Calculated properties

- Li2HfMoO6 (space group R3), +1.6% biaxial strain in (0001), no Poisson relaxation: PET-OMat-S (machine-learned potential) E_strained − E_unstrained 5.071 meV/atom, ⟨σ_∥⟩ (tension positive) 4.283 GPa